DFT results

| formula | symmetry | system | theory | remark | result |
|---|---|---|---|---|---|
| Ru2Al3 | I4/mmm | B trapped at a vacancy of Ru | r²SCAN | not checked against measurements | log10 of the vacancies per host atom needed to trap half of the B (100 °C) -18.6; log10 of the vacancies per host atom needed to trap half of the B (400 °C) -10.6; log10 of the vacancies per host atom needed to trap half of the B (800 °C) -6.9 |
| Ge₄Se₃S | P1̄ | Pd interstitial defect, ordered alloy, elemental reference states for all atomic chemical potentials | rev-vdW-DF2 with HSE06 band edges | a lower state may be missing; not checked against measurements | formation energy with Fermi level in mid gap 0.28 eV; most stable charge with Fermi level in mid gap 0.00 e |